Formula  Symmetry  Method  Result
Sc2InN3  Immm  PET-OMat-S (machine-learned potential)  mixing energy relative to ScN and InN in the Fm-3m structure 39.59 meV atom⁻¹
MgCd2ZnTe2S2  P1  GLLB-SC  average electron effective mass 0.17 m₀